Simulation summary

| compound | system | method | d(Ni–C) at the TS (bond cleaved) [angstrom] | lower bound on the imaginary mode frequency at the first-order saddle point [cm^-1] |
|---|---|---|---|---|
| bare Co(0001) | reaction Ni(CO)4 → Ni(CO)3* + CO* (dissociative adsorption), 0.84 nm² cell | r²SCAN+rVV10 | 2.24 | 46 |